First-principles data

crystal; space group; functional; result
CdWSbO6; P42nm; r2SCAN+U; "occupation n_5p per Sb atom 1.0; occupied Sb 5p band center relative to the valence band maximum -6.09 eV; occupation n_2p per O atom 5.0; occupied O 2p band center relative to the valence band maximum -3.83 eV"
monoclinic Co2Y3Ge4; C2/m, monoclinic; r2SCAN; "occupation n_4d per Y atom 2.2; band center ε_4d − E_F of occupied Y states -2.60 eV; occupation n_3d per Co atom 7.9; band center ε_3d − E_F of occupied Co states -2.10 eV; occupation n_4s per Ge atom 1.4; band center ε_4s − E_F of occupied Ge states -8.99 eV"